DFT results

PET-OMat-S (machine-learned potential) gives tetragonal HfZrTi2Pd2 (I4/mmm) a transverse speed of sound in a polycrystal of 2.329 km/s and an elastic Debye temperature of 296.6 K. r²SCAN gives rhombohedral La3ScO6 (R3) a transverse speed of sound in a polycrystal of 2.833 km/s and an elastic Debye temperature of 377.4 K. r²SCAN gives monoclinic ScBi3Se6 (P21/m) a transverse speed of sound in a polycrystal of 1.221 km/s and an elastic Debye temperature of 134.4 K. SevenNet-0 (machine-learned potential) gives tetragonal Co4Ni6CuRu (I4/mmm) a transverse speed of sound in a polycrystal of 2.608 km/s and an elastic Debye temperature of 389.9 K. r²SCAN predicts that cubic Nb6CoRh (Pm-3) has a transverse speed of sound in a polycrystal of 3.187 km/s and an elastic Debye temperature of 415.9 K. MACE-MPA-0 (machine-learned potential) predicts that monoclinic Y2Ni2AlGa3 (Cm) has a transverse speed of sound in a polycrystal of 2.676 km/s and an elastic Debye temperature of 341.4 K. PBEsol predicts that tetragonal Ni4Cu5 (I4/mmm) has a transverse speed of sound in a polycrystal of 2.818 km/s and an elastic Debye temperature of 425.1 K. PET-MAD-S 1.6 (machine-learned potential) gives Ta5W3 (R32) a transverse speed of sound in a polycrystal of 2.227 km/s and an elastic Debye temperature of 285.4 K. PET-OMat-S (machine-learned potential) gives cubic ordered LaSe0.25S0.75 (Pm-3m) a transverse speed of sound in a polycrystal of 2.277 km/s and an elastic Debye temperature of 256.1 K. PET-OMat-S (machine-learned potential) gives tetragonal Ru4Pt2CoNiAl8 (I4/mmm) a transverse speed of sound in a polycrystal of 3.321 km/s and an elastic Debye temperature of 463.2 K. r²SCAN predicts that Ta3Mo3CN5 (P2) has a transverse speed of sound in a polycrystal of 4.379 km/s and an elastic Debye temperature of 660.1 K. MACE-MPA-0 (machine-learned potential) predicts that Ni5Cu2Au2 (Immm) has a transverse speed of sound in a polycrystal of 2.233 km/s and an elastic Debye temperature of 319.4 K. r²SCAN gives monoclinic VMoSiGe3 (Cm) a transverse speed of sound in a polycrystal of 4.283 km/s and an elastic Debye temperature of 578.3 K. optPBE-vdW predicts that rhombohedral Zr3TeSe2 (R32) has a transverse speed of sound in a polycrystal of 2.992 km/s and an elastic Debye temperature of 353.2 K. PBEsol predicts that trigonal Mn2Rh3Ge (P-3m1) has a transverse speed of sound in a polycrystal of 3.079 km/s and an elastic Debye temperature of 431.0 K. PBEsol predicts that Cs2Ca2H2Cl3F (Fmmm) has a transverse speed of sound in a polycrystal of 2.370 km/s and an elastic Debye temperature of 269.2 K.